DFT results

[DFT-HSE06] Cu2PtNiAl4 in Imma: calculated energy band gap = 0.0 eV